Computed values

H$_6$Rb$_2$Sn (P-3m1), on the lattice of K2SnH6 by HSE06 -> calculated bandgap 2.24 eV
YSc2In2N5 (Cm) by MACE-MPA-0 (machine-learned potential) (remark: without LO-TO splitting) -> top zone-centre optical mode 552 cm-1
CGaOSc (P6$_3$mc) by PBEsol on HSE06 bands + SOC -> mean mobility of electrons over crystal directions at 300 K 64.58 cm2/V·s, in-plane (basal) electron mobility at 300 K 77.47 cm2/V·s, 300 K electron mobility along the crystallographic c-axis 38.79 cm2/V·s, 300 K hole mobility μ$_p$, avg. over crystal directions 116.7 cm2/V·s, 300 K ab-plane hole mobility μ$_h$ 149.3 cm2/V·s, mobility of holes in the c direction at 300 K 51.39 cm2/V·s
Al$_3$BP$_3$Sb (Amm2) by PBEsol (remark: without LO-TO splitting) -> top zone-centre optical mode 605 cm-1
MoNb$_5$ (P4/mmm) by PET-MAD-S 1.6 (machine-learned potential) (remark: without LO-TO splitting) -> top zone-centre optical mode 204 cm-1
Cd4S2SeTe (I-42m) by PBEsol -> m$_h$* (harmonic average over directions) 0.182 m_e, modulus of rigidity (Hill average) 15.67 GPa, polycrystalline Young's modulus (Hill) 42.78 GPa, stiffness matrix element C11 65.61 GPa, stiffness matrix element C12 47.07 GPa
C$_4$NbSi$_2$Ta (P3m1), -3% biaxial strain in the (10-10) plane by PET-OMat-S (machine-learned potential) -> ΔE vs. the undeformed cell 27.64 meV/atom, half-trace of the in-plane stress tensor (compression negative) -12.14 GPa
Hg$_2$S$_3$SeSi (P1) by WC (remark: doubtful: it includes the strain energy of another functional's geometry) -> E$_{form}$ -0.38 eV atom⁻¹
Cl$_2$Cs (I4/mmm) by r2SCAN -> calculated lowest direct band-gap energy E$_{dir}$ 2.690 eV
Ca$_3$P$_6$W$_2$ (I4/mmm) by PBEsol -> V/N 21.8 Å³ per atom
ordered Al$_{0.8}$Ga$_{0.2}$N (Immm) by PET-MAD-S 1.6 (machine-learned potential) -> V/N 8.5 Å³ per atom
Al$_2$CoCu (P4/mmm) by LDA -> calculated bandgap 0.00 eV
AlSiYZn$_2$ (Imm2) by PBEsol -> E$_{form}$ -0.43 eV atom⁻¹
PtSSe$_2$TeZr (Cm) by LDA (remark: doubtful: it includes the strain energy of another functional's geometry) -> enthalpy of mixing ΔH$_{mix}$ from the Pm end members ZrPtSSe$_3$ and ZrPtSTe$_3$ 17.35 meV/atom
AlB$_3$P$_2$Sb$_2$ (Cmm2), at 3 GPa by r2SCAN (remark: without LO-TO splitting) -> top zone-centre optical mode 645 cm-1
LiLa2CuO2Te2 (P-4m2) by r2SCAN -> mass per unit volume 6.313 g/cm³, average nearest-neighbor distance 2.539 angstrom, unit-cell parameter a 4.206 angstrom, lattice constant c 9.449 angstrom, ⟨d⟩ from the Te site to its 4 NNs 2.672 angstrom
Co$_2$NiPdZr$_8$ (P422) by EAM (force field) -> bulk elastic modulus 127 GPa
CoLi$_2$O$_2$S$_2$Sr$_2$ (I4/mmm), +1.5% uniaxial strain along [001] by MACE-MPA-0 (machine-learned potential) (remark: doubtful: it relaxed to a cell whose proportions differ from the given one's by over 8%) -> ΔE vs. the undeformed cell 1.000 meV/atom, longitudinal stress in uniaxial tension (+) or compression (−) 1.321 GPa
LaCo2GeSi (I4mm) by HSE06 -> calculated bandgap 0.00 eV
LaAu2Sn2 (P21/m) by TPSS (remark: doubtful) -> near-Fermi-level density of states (DOS, window half-width ≈ 0.2 eV) 0.367 states/eV per atom
N$_3$Ti$_4$ (I4/mmm) by r2SCAN -> mass per unit volume 5.152 g/cm³, average nearest-neighbor distance 2.060 angstrom, unit-cell parameter a 4.208 angstrom, lattice constant c 8.498 angstrom, mean first-shell distance at the Ti site 2.099 angstrom
HgZnSSe (P3m1) by PBEsol -> lowest ω$_{opt}$(Γ) (< 0 if imaginary) 31.85 cm-1, average κ$_L$ at 300 K 1.044 W m⁻¹ K⁻¹, lattice thermal conductivity perpendicular to the c axis at 300 K 1.247 W m⁻¹ K⁻¹, κ$_L$,c(300 K) 0.639 W m⁻¹ K⁻¹, isotopically pure lattice thermal conductivity κ$_{pure}$ at 300 K, averaged over x, y and z 1.056 W m⁻¹ K⁻¹
As$_2$Cu$_2$K (I4/mmm) by PBEsol -> lowest ω$_{opt}$(Γ) (< 0 if imaginary) 28.39 cm-1, basal-plane resistivity due to electron-phonon scattering at 300 K 21.98 micro-ohm cm, phonon-limited resistivity along the c axis at 300 K 17.73 micro-ohm cm, λ 0.330, electronic mean free path at T = 300 K 9.830 nm
ILi$_4$N (P4/nmm) by DD-r2SCANH -> calculated bandgap 2.03 eV
M'-type lutetium tantalate, +2.4% biaxial strain in the (100) plane by PET-OMat-S (machine-learned potential) -> ΔE vs. the undeformed cell 7.990 meV/atom, half-trace of the in-plane stress tensor (compression negative) 4.261 GPa
K$_2$N$_4$TiW (I-4) by PBEsol -> m$_h$* (harmonic average over directions) 0.869 m_e, modulus of rigidity (Hill average) 27.73 GPa, polycrystalline Young's modulus (Hill) 71.86 GPa, stiffness matrix element C11 117.3 GPa, stiffness matrix element C12 24.84 GPa, stiffness matrix element C13 42.75 GPa
Cd$_2$O$_3$Sr (Cmmm), on the lattice of SrCu2O3 by HSE06 (remark: doubtful) -> calculated lowest direct band-gap energy E$_{dir}$ 0.710 eV
CTi$_2$Zr (Cmmm) by r2SCAN -> E$_{form}$ -0.52 eV atom⁻¹
Li$_5$PS (P4/mmm) by PET-MAD-S 1.6+D3(BJ) (machine-learned potential) -> modulus of rigidity (Hill average) 42.45 GPa, polycrystalline Young's modulus (Hill) 95.89 GPa, stiffness matrix element C11 115.6 GPa, stiffness matrix element C12 -5.77 GPa, stiffness matrix element C13 23.48 GPa, stiffness matrix element C33 75.43 GPa
K2AgSbO4 (I-4), +2% biaxial strain in the (001) plane by r2SCAN -> unit-cell parameter a 6.470 angstrom, lattice constant c 7.079 angstrom, mass per unit volume 4.168 g/cm³, average nearest-neighbor distance 2.173 angstrom, smallest first-neighbour distance of antimony 1.894 angstrom, maximum distance from Sb to its first-shell neighbors 1.894 angstrom
copper (R-3m) by PBEsol -> near-Fermi-level density of states (DOS, window half-width ≈ 0.2 eV) 0.300 states/eV per atom, average Fermi velocity 10.23 10⁵ m/s, modulus of rigidity (Hill average) 58.39 GPa, polycrystalline Young's modulus (Hill) 156.8 GPa, energy relative to the face-centred cubic (fcc) structure 5.68 meV/atom, Poisson's ratio (Voigt–Reuss–Hill average) 0.343 [measured: Cu (Fm-3m): shear modulus = 46 GPa (99.90% pure), Poisson's ratio = 0.35 (annealed); Cu (fcc, Fm-3m): Young's modulus = 120 GPa]
ordered Zr$_{0.25}$Hf$_{0.75}$C (Cmmm) by HSE06 -> V/N 12.6 Å³ per atom